elementary step cyclo[CCH₂CH₂CHCCH₂CH₂CH]* + O* -> cyclo[CCH₂CH₂CHCCHCH₂CH]* + OH* on the Ir(111) surface
functional: RPBE//rev-vdW-DF2
remark: not checked against measurements
reaction energy (each species adsorbed separately): -0.10 eV

hydroxylated m-HfO₂(1̄11) (2.3 terminal OH/nm², 2.3 bridging OH/nm²), reaction SiMe3(NMe2) → SiMe3* + NMe2* (with further changes of bonds; SiMe3(NMe2) = (dimethylamino)trimethylsilane), 1.31 nm² supercell
functional: ωB97M-V//r2SCAN+rVV10
remark: r2SCAN+rVV10 missed its lab check on barriers; a lower path may exist
activation barrier (from the adsorbed state): 1.21 eV
transition-state energy (relative to the separated reactants): -0.12 eV

adlayer of acac on Si-terminated IrSi(011) (axes b < a < c), 1.57 nm² cell, acac: acetylacetonate
functional: rev-vdW-DF2
work function (0.6 per nm²): 4.73 eV
mean Bader charge per adsorbate (0.6 per nm²): -1.60 e
work function (1.3 per nm²): 4.55 eV
mean Bader charge per adsorbate (1.3 per nm²): -1.62 e
work function (1.9 per nm²): 3.75 eV
mean Bader charge per adsorbate (1.9 per nm²): -1.24 e

β-silicon nitride, substitutional Cr on the Si site, charge 0, spin 1, about Cs symmetry, nucleus: Si with 4 N at 1.73 to 1.74 Å, 3.12 Å from the atom with the most spin, mean of 2 alike
functional: DD-PBE0 on HSE06 geometries
net spin on the atom (in its Voronoi cell): 0.007 electrons